{"formula": "Sc diffusion along the coincidence-site-lattice interface between Ru(0001) and Ti-terminated TiN(111)", "case": "domain-matched at 16:13 surface unit cells, 13.9° twist, TiN carrying strains of 0.3% and 0.3%", "xc": "RPBE", "remark": "the same calculation in r2SCAN missed its lab check; an idealized interface", "E_segr vs the solute in its ground-state site in bulk Ru (<0 = bound) [eV]": -0.31}
{"formula": "Mo diffusion along the Σ13 (31-40)[0001] symmetric tilt grain boundary in hcp Ru", "xc": "RPBE", "remark": "the same calculation in r2SCAN missed its lab check", "E_segr vs the solute in its ground-state site in bulk Ru (<0 = bound) [eV]": -0.34}